First-principles data

Task: estimate the LAK ΔSCF on r2SCAN geometries result for an O atom (of a hydroxyl; neighbours Ga at 2.05 Å (which has 4 O), In at 2.30 Å (6 O), In at 2.39 Å (5 O); H at 0.987 Å; 0.99 Å from the defect) at an O vacancy holding two H (charge +2; as one H on metal and a hydroxyl; the missing O was bonded to 2 In, 1 Ga and 1 Zn; nearest metals Ga at 1.7 Å, Zn at 2.0 Å, In at 2.6 Å, In at 2.9 Å and Ga at 3.1 Å) in low-density amorphous InGaZnO₄ (5.53 g/cm³) (remark: a learned potential made the glass; without the cell's charged background, about 0.2 eV higher per unit of positive charge).
Answer: core-level O 1s binding-energy shift (relative to its element's mean in the defect-free film) 1.88 eV